Q: What does PBEsol give for ordered Al0.5Ga0.5F3 (space group No. 123)?
A: The energy of mixing from AlF3 and GaF3 in the Pm-3m structure is 11.33 meV/atom.

Task: estimate the PBE result for ordered Al0.25Ga0.75F3 (space group No. 229) (remark: doubtful: it includes the strain energy of another functional's geometry).
Answer: energy of mixing from AlF3 and GaF3 in the Pm-3m structure 6.974 meV/atom